Computed values

DFT-r2SCAN predicts that SmMgIn (20-21) (P-62m) has a surface formation energy of 1.11 J/m².